DFT results

We ran DFT (r2SCAN) on a Cd atom occupying an In lattice site (CdIn) in SnInBr3 [#161] (1/6 substitution) (remark: doubtful: it includes the strain energy of another functional's geometry) and found that its substitution energy E_sub is 1.42 eV.

When an As atom occupying a S lattice site (AsS) (5-fold site) in Na2GeS3 [#14] (1/12 substitution) is calculated with r2SCAN+D3(BJ), the substitution energy E_sub is 2.68 eV.

When an Y atom occupying a Ru lattice site (YRu) in B2 ruthenium monoaluminide [#221] (1/16 substitution) is calculated with OFR2, the substitution energy E_sub is 1.49 eV.

When Sn substituting for Sb in Sr3SbBr3 [Pm-3m] (1 in 4) is calculated with hybrid DFT (HSE06) (remark: doubtful: it includes the strain energy of another functional's geometry), the substitution energy E_sub is 2.30 eV.